Calculated properties

* Co5Si [P-62m]: PBEsol+DMFT highest long-lived on-site d-electron moment in the paramagnetic (PM) phase 0.504 Bohr magnetons, max. d-shell μ_inst 1.500 Bohr magnetons, quasiparticle mass renormalisation 1.806
* PtCo₇ [No. 187]: hybrid DFT (HSE06) N(E) within ~0.2 eV of EF 0.242 states/eV per atom, spin polarization near the Fermi level -20.79 %, largest atomic spin magnetic moment 2.131 Bohr magnetons
* Mg₂SbAs₃ [No. 36]: mTASK computed min. direct gap 1.670 eV
* Sc2RuPt [Fm-3m]: PET-MAD-S 1.6 (machine-learned potential) compression modulus 140 GPa
* CeRuAsO [P4/nmm]: MACE-MPA-0 (machine-learned potential) V/N 16.8 Å^3/atom
* SrCu₂S₂ [No. 139]: PET-OMAD-S (machine-learned potential) (remark: without LO-TO splitting) ω_max(Γ) 304 cm⁻¹
* HfSnPtSe₆ [No. 146]: HSE06+D3 V/N 25.2 Å^3/atom
* BeMg₃S₄ [No. 215]: AK13 (remark: doubtful) average electron effective mass 0.56 m_e
* Ga₂Al₄N₃As₃ [No. 156]: DFT (PBEsol) N(E) within ~0.4 eV of EF 0.116 states/eV per atom, Hill-averaged shear modulus GH 38.45 GPa, VRH Young's modulus 102.0 GPa, elastic stiffness coefficient c11 137.9 GPa, elastic stiffness coefficient c12 76.67 GPa, elastic stiffness coefficient c13 63.77 GPa
* InSbO₂ [No. 166]: DFT (r2SCAN) N(E) within ~0.2 eV of EF 0.142 states/eV per atom
* LaTaN₂O [No. 69], relaxed from Fmmm: AM05 V/N 13.0 Å^3/atom
* Pd₅Sn [No. 59]: DFT (r2SCAN) computed VBM–CBM gap 0.00 eV
* Fe3Pb [P4mm]: PBEsol+DMFT (remark: not the ground state) computed VBM–CBM gap 0.00 eV
* Zr₃NbFe₂ [No. 123]: hybrid DFT (HSE06) (remark: without LO-TO splitting) ω_max(Γ) 263 cm⁻¹
* MoRuSi [No. 187]: DFT (PBEsol) minimum optical phonon frequency ω_min at the Γ point (imaginary modes negative) 128.1 cm⁻¹
* Pd₅PbSb [No. 123]: MS2 E_form -0.38 eV/atom
* Sn4TeS7 [P3m1], +1.5% biaxial strain in the (0001) plane: r²SCAN+D3(BJ) lattice strain Δd/d0 of the (0001) planes -1.362 %
* SnPt₂S₂Se₄ [No. 156], uniaxially strained by -2.4% along [1-100]: rev-vdW-DF2 V/N 21.5 Å^3/atom
* MgO [Fm-3m]: DFT-LDA ν_VRH 0.168, longitudinal wave velocity of the polycrystalline aggregate 9.690 km/s, aggregate shear-wave velocity VS 6.120 km/s, θD from elastic constants 959.1 K; vs lab value: Poisson's ratio 0.184 (rock salt, 293 K, Hill average of single-crystal constants, resonance), longitudinal speed of sound 9.67 km/s (rock salt, 300 K, Hill average of single-crystal constants, ultrasonic pulse), transverse speed of sound 6.01 km/s (periclase, 298 K, isotropic average from elastic moduli), Debye temperature 946 K (periclase, single crystal)
* Ti₆Ge₂Pt [No. 189]: hybrid DFT (HSE06) minimum optical phonon frequency ω_min at the Γ point (imaginary modes negative) 113.6 cm⁻¹
* Na2PdI6 [R-3]: r²SCAN-L average electron effective mass 1.68 m_e
* K₂Li₂SeTe [No. 99]: hybrid DFT (HSE06) computed min. direct gap 3.239 eV
* TaPt6Ni2 [C2/m]: SG4 N(E) within ~0.2 eV of EF 0.964 states/eV per atom
* Si3As4 [P-43m]: DFT (PBEsol) (remark: doubtful: the gap is so narrow that the bands may be inverted) harmonic average of the effective mass of holes over crystal directions 0.306 m_e